Computed values

NiCrTe4 [C2/m]
functional: r2SCAN meta-GGA
density: 6.65 g/cm³
energy above competing phases: 35 meV/atom
cohesive energy: 3.14 eV/atom
states at Fermi level: 0.34 per eV per atom

Ag2S2SeSi (010) surface [Cmc2_1]
functional: r²SCAN+rVV10
surface energy: 0.4 J/m²

intermetallic Tm2CdIn5 [P4/mmm]
functional: r2SCAN meta-GGA
shear modulus: 36 GPa
Young's modulus: 90 GPa

delta-tantalum(III) nitride [Fm-3m]
functional: r2SCAN meta-GGA
net moment: 0.0 μB per atom

Cu2In2STe3 [C2]
functional: a fit to the RPA's screening (on r²SCAN's bands)
inverse range of the screening: 1.18 Å⁻¹

Na2ZnIn3 [R-3m]
functional: r2SCAN meta-GGA
shear modulus: 17 GPa
Young's modulus: 44 GPa

intermetallic Sr2NiIr2 [P4/mbm]
functional: r2SCAN meta-GGA
net moment: 0.0 μB per atom

ZrRhSi (zirconium rhodium silicide) [Pnma], spin-orbit: if heavy
functional: isotropic Eliashberg theory in r²SCAN
superconducting temperature by isotropic Eliashberg theory in r2SCAN, with any correction for spin-orbit coupling: 2.7 K